## rock-salt LaTe in Fm-3m
PBE results
elastic constant C44: 8.35 GPa
Poisson's ratio (Hill average): 0.328

## Zr2GeSiO8 in C2/m
PBEsol results
volume: 11 Å³ per atom

## spinel magnesium gallate in Fd-3m, -1% equibiaxial strain in (001)
PBEsol results
static permittivity: 10
measured: unstrained MgGa2O4 (spinel, Fd-3m): static permittivity 9.3 (maximum value among ceramics)

## Hf2Zr2Si3Ge in Pm
SevenNet-l3i5 (machine-learned potential) results
bulk modulus: 127 GPa

## NaZnP in P4/nmm, uniaxial strain ε = -3% along [001]
PBE results
uniaxial stress, positive in tension: -2.071 GPa

## PbCdSeTe in R3m, uniaxial strain ε = -0.8% along [0001]
revTPSS results
volume: 28 Å³ per atom

## titanium aluminide in P-6m2, -1% equibiaxial strain in (0001)
PBE results
lowest optical phonon at the zone centre (negative if imaginary): 177.4 cm⁻¹

## MgMnSe2 in I41/amd
PBEsol results
net moment: 0.0 μB per atom

## Mn3NiCu2Al6 in P2/m
LDA results
theoretical band gap: 0.0 eV

## Ge2Sc2O5 in P-3m1
r2SCAN+rVV10 results
energy of formation: -2.3 eV per atom

## Mg2YPO6 in Cc
PBE results
volume: 12 Å³ per atom

## TiWAl in Fmm2, uniaxial strain ε = -1.6% along [010]
PW91 results
density of states within about 0.2 eV of the Fermi level: 0.848 states/eV per atom
energy relative to the unstrained cell: 3.073 meV/atom
uniaxial stress, positive in tension: -3.619 GPa